First-principles data

the gas-phase reaction TeHMe → TeH + Me | PBE0-D3(BJ) | R(Te-C_LG) in the reactant, LG = leaving group: 2.141 Å | summed Wiberg-Mayer bond order to the departing ligand: 1.01 | relaxed force constant of the breaking bond: 218 N/m | net Bader charge on the leaving group in the reactant: -0.18 e | vertical bond dissociation energy, electronic energy only: 285 kJ mol⁻¹
Nd-doped, O-deficient tetragonal HfO₂ (P42/nmc) with Nd on 6.25% of cation sites and compensating vacancies on 1.56% of O sites, clamped to the polar phase's (111) plane at +2% biaxial strain, in its own lowest orientation, one quasi-random Hf30Nd2O63 cell | r2SCAN+rVV10 (remark: this method missed its lab check; the tetragonal cell is distorted, and is tetragonal only on average) | one third of the trace of the static dielectric tensor at fixed strain: 29.3 | zero-frequency out-of-plane permittivity, strain-clamped, with the fourfold axis roughly 55° from the film normal: 24.1 | lowest principal static κ at fixed strain: 22.1 | intermediate principal static κ at fixed strain: 27.1 | maximum principal static dielectric constant, strain-clamped: 38.9
slab model of the tetragonal HfO₂ (101) surface (P42/nmc, free-standing, 6 cation layers), indexed on a 3.6 × 3.6 × 5.2 Å cell, bare, doped with 1 Mg for Hf and 1 O vacancy per 45 Å² cell, dopants in the outermost cation layer | PBEsol on r2SCAN+rVV10 geometries (remark: not checked against measurements; includes the doped film's leaving its phase) | solution energy (taking up rock-salt MgO and giving off monoclinic HfO2): -0.875 eV per Mg | doping-induced shift of the dopant-side vacuum level relative to the far-side vacuum level: 1.81 eV
the reaction TiNI2* → TiNI* + I* on N/Ti-terminated TiN(100) | rev-vdW-DF2 (remark: this method puts whole depositions too far uphill) | energy change of the surface reaction, each species adsorbed on its own: 1.02 eV